First-principles data

1. Bi3Te2S (P-3m1, No. 164), for T = 300 K: r2SCAN+rVV10 heat-carrier mean free path (median) 11 nm, κ-weighted median phonon speed 1.1 km/s, τ_median of heat-conducting phonons 11 ps
2. NiIrSbO6 (P42nm), at 600 K: r2SCAN+U heat-carrier mean free path (median) 52 nm, κ-weighted median phonon speed 3.4 km/s, τ_median of heat-conducting phonons 12 ps
3. zinc zirconium fluoride ZnZrF6 (R-3, No. 148), for T = 300 K: r2SCAN heat-carrier mean free path (median) 7.1 nm, κ-weighted median phonon speed 2.4 km/s, τ_median of heat-conducting phonons 2.9 ps
4. SrLaON (Pmma), at 600 K: r2SCAN heat-carrier mean free path (median) 33 nm, κ-weighted median phonon speed 2.7 km/s, τ_median of heat-conducting phonons 11 ps
5. Ru-1212 (Sr2GdCu2RuO8) (P4/mbm, No. 127), for T = 300 K: r2SCAN heat-carrier mean free path (median) 6.9 nm, κ-weighted median phonon speed 2.9 km/s, τ_median of heat-conducting phonons 2.7 ps
6. InAl4Sb5 (Imm2), at 600 K: r2SCAN+rVV10 heat-carrier mean free path (median) 230 nm, κ-weighted median phonon speed 2.3 km/s, τ_median of heat-conducting phonons 100 ps
7. calcium manganese aluminum selenide Ca2MnAlSe5 (Cmc21, No. 36), for T = 300 K: r2SCAN heat-carrier mean free path (median) 5.3 nm, κ-weighted median phonon speed 1.7 km/s, τ_median of heat-conducting phonons 3.4 ps
8. CuSb2F12 (P-1), at 300 K: r2SCAN+rVV10 heat-carrier mean free path (median) 7.8 nm, κ-weighted median phonon speed 1.8 km/s, τ_median of heat-conducting phonons 3.9 ps
9. Ti3O3N2 (Cmc21, No. 36), for T = 300 K: r2SCAN heat-carrier mean free path (median) 51 nm, κ-weighted median phonon speed 4.1 km/s, τ_median of heat-conducting phonons 9.4 ps
10. BiNiSbO6 (P42nm, No. 102), for T = 600 K: r2SCAN+U heat-carrier mean free path (median) 32 nm, κ-weighted median phonon speed 3.1 km/s, τ_median of heat-conducting phonons 9.1 ps
11. KBaB5O9 (P21/c), at 300 K: r2SCAN heat-carrier mean free path (median) 11 nm, κ-weighted median phonon speed 2.1 km/s, τ_median of heat-conducting phonons 5.1 ps
12. copper iron fluoride Cu2FeF6 (P21/c, No. 14), for T = 300 K: r2SCAN+U heat-carrier mean free path (median) 14 nm, κ-weighted median phonon speed 2.2 km/s, τ_median of heat-conducting phonons 5.3 ps
13. calcium yttrium sulfide CaY2S4 (Fd-3m, No. 227), for T = 300 K: r2SCAN+rVV10 heat-carrier mean free path (median) 62 nm, κ-weighted median phonon speed 2.5 km/s, τ_median of heat-conducting phonons 20 ps
14. ordered Mg0.125Cd0.875O (P3m1, No. 156), for T = 300 K: r2SCAN heat-carrier mean free path (median) 29 nm, κ-weighted median phonon speed 1.7 km/s, τ_median of heat-conducting phonons 15 ps
15. BiMgO(AsO4) (P-1, No. 2), for T = 300 K: r2SCAN heat-carrier mean free path (median) 52 nm, κ-weighted median phonon speed 2.4 km/s, τ_median of heat-conducting phonons 19 ps
16. strontium bismuth indium oxide Sr2BiIn3O8 (R3m, No. 160), for T = 600 K: r2SCAN heat-carrier mean free path (median) 26 nm, κ-weighted median phonon speed 2.2 km/s, τ_median of heat-conducting phonons 10 ps